Calculated properties

Crystal, Symmetry, Case, Functional, Remark, Result
ZrHfC2, P-3m1, -, r²SCAN, -, DOS near E_F (about ±0.4 eV) 0.134 states/eV per atom
Al2In3Sb5, R3m, "Si_Al (site 2 of 2), 1 in every 8 substituted", SevenNet-l3i5 (machine-learned potential), -, substitution energy 0.97 eV
IrCaSr3O6, R-3c, -, MS0, -, largest atomic spin magnetic moment 0.625 μ_B
CuClI, P-1, "(100) slab, film thickness 12.0 Å", LDA, doubtful: it includes the strain energy of another functional's geometry, E_surf 0.31 J/m2
CoIr2Mn, P4/mmm, "substitutional vanadium on the Mn site, 1 in every 8 substituted", PBEsol, -, DOS near E_F (about ±0.4 eV) 1.031 states/eV per atom; spin polarization around the Fermi energy 39.82 %; net spin magnetization integrated over the cell 13.64 μ_B; largest atomic spin magnetic moment 2.578 μ_B
MoNbSi, Pnma, -, r2SCAN+rVV10, -, calculated bandgap energy 0.00 eV
Ag3RbTe2, C2/m, -, MACE-MPA-0 (machine-learned potential), -, C44 8.84 GPa; Poisson's ratio ν_H in the Hill approximation 0.271; longitudinal sound speed in the polycrystalline material 2.035 km/s; aggregate shear-wave velocity V_S 1.140 km/s; θ_D from the mean sound velocity 112.1 K
V2O3, C2/m, -, r²SCAN, -, smallest interatomic separation 1.767 Å
BiAg2SbSe4, Imma, "(110) slab, film thickness 11.4 Å", HSE06, -, mean nearest-neighbor separation 2.660 Å; vertical distance between the film's topmost and bottommost nuclei 10.24 Å; smallest interatomic separation 2.594 Å
MgCu4P2, P42/mnm, "(001) surface, 3.7 Å film", HSEsol, doubtful, calculated bandgap energy 0.53 eV
Ag2AuMg3, P4/mmm, -, PBEsol, without LO-TO splitting, highest optical phonon frequency at Γ 269 cm^-1
CaScAuTe3, P21/m, "(010) surface, 10.3 Å film", HISS, doubtful: it includes the strain energy of another functional's geometry, E_surf 0.58 J/m2
Sn2F3Cl, P2_13, "neutral Cl_i, 24-atom supercell, elemental reference states", PBEsol, -, ΔE_f 0.45 eV
Zn2Pt2Ti, C2/m, -, SevenNet-l3i5 (machine-learned potential), -, K_0 160 GPa
Ba6Zn6Ge3SnSi2, P-62m, -, r²SCAN, -, formation energy from the elements -0.56 eV atom⁻¹
Co2PtNi2, R-3m, "(10-11) surface, 4.4 Å film", PBEsol, -, electron work function 4.93 eV
Ga4PtRu3, R-3m, "(10-10) slab, film thickness 3.7 Å", HSE06, -, calculated bandgap energy 0.00 eV
La2PdO2, I4/mmm, "(101) surface, 11.3 Å film", HSE06, doubtful: the gap is so narrow that the bands may be crossed or inverted, calculated E_g (direct) 0.114 eV
Ni2CoMo, I4/mmm, "(100) slab, film thickness 7.0 Å", HSE06, -, DOS near E_F (about ±0.2 eV) 0.521 states/eV per atom
PdNb2Si2, P4/mbm, "(100) slab, film thickness 15.9 Å", r²SCAN, -, electron work function 3.81 eV
Ir2WV, P4/mmm, "neutral H_i, 32-atom supercell, elemental reference states", r²SCAN, -, ΔE_f 0.14 eV
Mn3PtN, P-4m2, -, PBEsol, -, DOS near E_F (about ±0.4 eV) 0.815 states/eV per atom; largest atomic spin magnetic moment 2.570 μ_B
Al8TaTi3, Amm2, -, HSE06, -, DOS near E_F (about ±0.4 eV) 0.278 states/eV per atom
AgYTeS, Cmm2, -, rSCAN, -, mean atomic volume 25.4 Å3/atom